Calculated properties

a Pca2_1 Hf₀.₅Zr₀.₅O₂(111) ferroelectric capacitor with Ir(111) electrodes under short-circuit boundary conditions (6 cation planes thick, ordered alloy, fcc Ir strained to fit the film, abrupt single-domain model, polarization counted from cubic fluorite, with 1/2 F added for each outermost cation at its top interface, polarized toward the top interface) was studied in r2SCAN+rVV10 (remark: not checked against measurements), where its out-of-plane polarization in the film's middle as a share of the bulk's equals 118 %.
a shorted capacitor of wurtzite AlN (0001) between Ru(0001) electrodes (8 cation planes thick, hcp Ru strained to fit the film, abrupt single-domain model, with 1 N added for each outermost cation at its top interface, polarized toward the top interface) was studied in r2SCAN+rVV10 (remark: not checked against measurements), where its out-of-plane polarization in the film's middle as a share of the bulk's equals 100 %.
a Pt(001) top electrode / P4mm PbTiO₃(001) / SrO-terminated SrRuO₃(001) bottom electrode stack under short-circuit conditions (17 cation planes thick, ending in TiO2, cubic perovskite SrRuO3 and fcc Pt strained to fit the film, abrupt single-domain model, polarized away from the top interface) was studied in r2SCAN+rVV10 (remark: not checked against measurements; carriers spilled into the film in r2SCAN+rVV10, so barriers and fields reflect a pinned band edge, not the interface), where its out-of-plane polarization in the film's middle as a share of the bulk's equals 80 %.
Within r2SCAN+rVV10, a ferroelectric o-phase (Pca21) HfO₂ (001) layer between two grounded Mo (110) contacts (8 cation planes thick, bcc Mo strained to fit the film, abrupt single-domain model, polarization counted from cubic fluorite, with 1 O added for each outermost cation at its top interface, polarized toward the top interface) (remark: not checked against measurements) is found to have an out-of-plane polarization in the film's middle as a share of the bulk's of 100 %.